When ZnAl4As4S (R3m) (-3.6% biaxial strain in the (0001) plane) is calculated with GW (G0W0 from r2SCAN), the theoretical E$_{gap}$ is 1.80 eV.
We ran PBEsol on orthorhombic Ta$_7$W (No. 65) (uniaxial [100] strain of +2%, laterally clamped) and found that its theoretical E$_{gap}$ is 0.00 eV.
We ran HSE06 on trigonal In$_3$Al$_3$P$_4$As$_2$ (No. 156) and found that its theoretical E$_{gap}$ is 1.77 eV.
When monoclinic ordered Ag$_4$Al$_{1.5}$Ga$_{1.5}$ (No. 6) (Pm chemical order, 58% hetero-pairs) is calculated with r2SCAN+D4+SOC, the theoretical E$_{gap}$ is 0.00 eV.